AlN in non-crystalline form, one Kr atom, energetically preferred site in one glass model, centered 0.79 Å from the nearest atom of the unperturbed network, closest approach Kr–Al at 2.55 Å by PBE0-D3(BJ) on r²SCAN+rVV10 geometries (remark: not checked against measurements; a learned potential made the glass; bonds of the glass change) => solution energy (from the free gas, negative if bound) 3.21 eV
gas-phase reaction Zr(NMe2)3(StBu) → Zr(NMe2)3(SH) + Me2C=CH2 by transition-state theory on ωB97M-V (remark: not checked against measurements) => log10 of the high-pressure rate constant in s⁻¹ (200 °C) -11.0, log10 of the high-pressure rate constant in s⁻¹ (300 °C) -6.6, log10 of the high-pressure rate constant in s⁻¹ (400 °C) -3.5
SiC (space group P63mc), 4H polytype, in shear on (11-22) along [11-2-3], other stresses relaxed by HSE06 on r²SCAN geometries (remark: on a coarse k-mesh that may miss the band edges) => band gap (at r2SCAN's highest stress) 0.00 eV
reaction NbH3Cp2* + H* → NbH3(Cp)* + CpH* on Si-terminated NbSi2(10-12) by harmonic transition-state theory on optB88-vdW//rev-vdW-DF2 (remark: the same calculation in rev-vdW-DF2 missed its lab check on barriers; the saddle is only one stage's, and another may be higher; the barrier may be far too high, as the path may not begin at the reactant's lowest pose; DFT didn't follow the whole path) => log10 of the forward rate constant in s⁻¹ (200 °C, per site at unit coverages) -2.7, log10 of the forward rate constant in s⁻¹ (300 °C, per site at unit coverages) -0.2, log10 of the forward rate constant in s⁻¹ (400 °C, per site at unit coverages) 1.6
Si36O75H6 model of amorphous SiO2 with a 1:6 OH-to-Si ratio, reaction Si-OH + HCl → Si-Cl + H2O of one molecule with one Si-OH bond, attack at Si with 4 O nearest neighbors, breaking a typical 1.62 Å bond to O, which has 1 H and 1 Si as neighbors and a bond angle of 115° by r²SCAN on r²SCAN+rVV10 geometries (remark: the same calculation in r2SCAN+rVV10 missed its lab check on reaction energies; the glass is a bond-switching model) => reaction energy (from the free gas and the empty glass, with the by-product removed to the gas, negative if favourable) 0.39 eV
a-InGaZnO4 at a low density of 5.24 g/cm³, O vacancy holding two H (charge +1; as two H on metals; the missing O was bonded to 2 Ga and 2 Zn; nearest metals Ga at 1.8 Å, Zn at 2.1 Å, Ga at 2.7 Å, Zn at 3.0 Å and Zn at 3.6 Å) by LAK on r²SCAN geometries (remark: not checked against measurements; a learned potential made the glass; the structure isn't a minimum in HSE06; this form is never the stable one in HSE06) => standard deviation of the whole ESR pattern from In, Ga and H hyperfine splittings 16.1 mT, standard deviation of the whole ESR pattern from In, Ga and H hyperfine splittings (without the nucleus that adds most) 7.8 mT, participation ratio of the spin (as a share of a cell of about 170 atoms) 0.037
ruthenium (0001) bearing a complete H adlayer in the fcc positions, I atom (bonded to 3 Ru of the surface) of reacted SiI4 (split into I3Si (on Ru) and I (on Ru)), surface coverage 0.99 nm⁻² by RPBE ΔSCF on r²SCAN+rVV10 geometries (remark: its lab check passed, but had no case like this; other products may be lower) => core-level I 3d5/2 binding energy (from the Fermi level, calibrated to one measured line) 619.56 eV
(101)-oriented alpha-cristobalite SiO2 with 4.9 Q3 Si-OH surface sites per nm², band of the Si-O stretch of OH bonded to In and Si (mixed with the motion of the slab's own bonds; one mode per cell) at the reacting site after the step O-H* + InMe3 → O-InMe2* + CH4, in-plane cell area of 1.6 nm² by r²SCAN+rVV10 (remark: the product may have lower forms) => mean length of the stretching bonds 1.660 Å, Cartesian force constant between the bond's two atoms (along the bond) 21.0 eV/Å², share of the named motion in the band 70 %
breakdown of SiFCH3 already adsorbed on molybdenum (110) into CH3* and SiF* by RPBE//rev-vdW-DF2 => activation barrier from the adsorbed reactant 0.37 eV
gaseous SnMe(OH)3, name: trihydroxo(methyl)tin by binary-encounter-Bethe (BEB) theory on Hartree-Fock orbitals with an ωB97M-V threshold (remark: not checked against measurements) => peak total electron-impact ionization cross section 11.1 Å², electron energy at the peak of the ionization cross section 86 eV
AsOBr2⁺ (rearranged) + Br + 2e⁻ channel in the electron ionization of gas-phase AsOBr3 by r²SCAN-D4//ωB97X-D3(BJ) (remark: not checked against measurements) => thermochemical threshold energy at 0 K 11.38 eV
bare Cu(111), surface Cu atom (bonded to 9 Cu, and to Ge and I of the adsorbate; level with the adsorbate-free surface's top heavy atom) beside reacted GeI4 (split into GeI (on Cu) and 3 × I (on Cu)), coverage 1.14 per nm² by r²SCAN+rVV10 (remark: other products may be lower) => shortest bond length Cu-Cu 2.47 Å, longest bond length Cu-Cu 2.57 Å, bond length Cu-Ge (to the adsorbate) 2.68 Å, bond length Cu-I (to the adsorbate) 2.75 Å